o-HfO2 (Pca2₁, polar) ((011) film, -2% biaxial strain, homogeneous switching with exchange of the polar and spacer layers) was studied in PBEsol (remark: not checked against measurements), where its spontaneous polarisation along c, taken as half the switched charge equals 58.4 μC/cm2.
Within r2SCAN-D4//ωB97X-D3(BJ), the reactant complex for the gas-phase reaction of Si(CH3)3(OCH3) with B(OH)(OSiH3)2 to give Si(CH3)3(OB(OSiH3)2) and CH3OH (singlet; second reactant: a molecular model of boron's hydroxyl; surface modeled: silica) (remark: not checked against measurements) is found to have a relative enthalpy at 298 K (vs. separated reactants) of -35.4 kJ mol⁻¹.
Within r2SCAN+rVV10, butanethiol adsorbed on SiO2 (amorphous, 4.1 surface F per nm²) (A = 1.45 nm² per cell) (remark: not checked against measurements; one patch of a glass that a learned potential made; the slab has a lower form) is found to have an E_ads of the molecule (negative = bound) of -0.65 eV.
Within harmonic transition-state theory on r2SCAN+rVV10//rev-vdW-DF2, the reaction Ru(acac)3* + H* → Ru(acac)2* + Hacac* on Ru(0001) (Hacac: acetylacetone (enol), acac: acetylacetonate) (remark: the same calculation in rev-vdW-DF2 missed its lab check on barriers; an adsorbed state has a lower form, perhaps behind a barrier; only an estimate, as no saddle converged) is found to have a log10 of the forward rate constant in s⁻¹ at 200 °C, per site at unit coverages of 2.3, a log10 of the forward rate constant in s⁻¹ at 300 °C, per site at unit coverages of 4.2 and a log10 of the forward rate constant in s⁻¹ at 400 °C, per site at unit coverages of 5.5.
Within rev-vdW-DF2, Sn_Si in NbSi2(10-12) (Si termination, depth 1.9 Å) (remark: this method missed its lab check on pure metals) is found to have a Sn-for-Si substitution energy vs. α-Sn(s) and Si(s) of 1.55 eV and a solute segregation energy (zero at the corresponding site 4.1 Å deep, negative where this site is more stable) of 0.10 eV.
Antimony at a substitutional site in diamond (C) (+1 charge state, 1 × 10²⁰ defects per cm³, excluding phonon scattering by free carriers) was studied in PBEsol (partly with r2SCAN force constants) + T-matrix and Boltzmann transport (remark: the same calculation in r2SCAN missed its lab check on dopants that give free carriers; from a small supercell, whose images affect the defect strongly), where its κ_L at 200 K equals 627 W/mK, its κ_L at 400 K equals 442 W/mK and its κ_L at 600 K equals 400 W/mK.
the gas-phase dissociation SnCl3(OiPr)⁻ → SnCl2(OiPr) + Cl⁻ was studied in ωB97M-V//ωB97X-D3(BJ) (remark: not checked against measurements), where its dissociation energy at 0 K equals 2.25 eV.
The reaction C3H8(g) → CH(CH3)2* + H* (dissociative adsorption; CH(CH3)2 goes to the Si atom and H to the C atom) at an atom of a step's edge and the lower terrace's nearest (bare C and bare Si) on H-covered 4H-SiC(0001) with bilayer steps, apart from the reacting sites (A = 2.62 nm² per surface cell) was studied in r2SCAN+rVV10 (remark: this method missed its lab check on barriers), where its E_a from the adsorbed state equals 0.66 eV, its transition state energy with respect to the isolated reactants equals 0.34 eV, its barrier for the reverse reaction equals 2.61 eV and its maximum uphill energy along the reaction pathway, from any state to any later one equals 0.66 eV.
Co_i in a-SiN:H ([H] = 20 at.%) (defect charge +2, E_F at mid-gap, mean over cells (lowest-energy site in each)) was studied in PBEsol on r2SCAN geometries (remark: not checked against measurements; the glass is a bond-switching model; the glass settled further in some cells; the guest binds to a flaw of the glass in some cells; this method may prefer other sites), where its incorporation energy with respect to bulk Co equals 3.45 eV and its E_sol (ref. free Co atom) equals -2.37 eV.
MgOs3B4 [No. 63] (relaxed using the r2SCAN functional, a the shortest axis and b the longest) was studied in r2SCAN + SOC + Boltzmann transport with a constant mean free path (remark: the same calculation in r2SCAN missed its lab check; so anisotropic that a polycrystal's value can lie far from the mean), where its ordinary R_H at 295 K (H ∥ a, low-field limit, negative if electron-like) equals -2.31 ×10⁻¹⁰ m³/C, its ordinary R_H (B ∥ b, B → 0, 295 K) equals 2.05 ×10⁻¹⁰ m³/C, its low-field ordinary Hall coefficient R_H at 295 K for B ∥ c equals -1.33 ×10⁻¹⁰ m³/C and its direction-averaged ordinary low-field Hall coefficient R_H at 295 K (negative for electrons) equals -0.531 ×10⁻¹⁰ m³/C.
Within r2SCAN+rVV10//rev-vdW-DF2, the reaction Ir(CH2CHCHCH2)Cp(g) + 9 (CH3)2NNH2(g) → Ir(s) + 9 CH3NCH2(g) + 9 HCN(g) + 29/2 H2(g) (remark: this method missed its lab check, putting depositions too far uphill) is found to have a ΔE_elec of reaction of 17.27 eV, a Gibbs reaction energy at 200 °C, all gases at 1 bar each of -2.63 eV, a Gibbs reaction energy at 300 °C, all gases at 1 bar each of -5.90 eV and a Gibbs reaction energy at 400 °C, all gases at 1 bar each of -9.22 eV.
Within binary-encounter-Bethe (BEB) theory on Hartree-Fock orbitals with an ωB97M-V threshold, gaseous TaCl(OH) (name: chloro(hydroxo)tantalum) (remark: not checked against measurements; Hartree-Fock's electronic state may differ from DFT's; a ground state's spin is unsure) is found to have a total electron-impact ionization cross section at the peak of 10.3 Å² and an energy of the electron-impact ionisation cross-section maximum of 69 eV.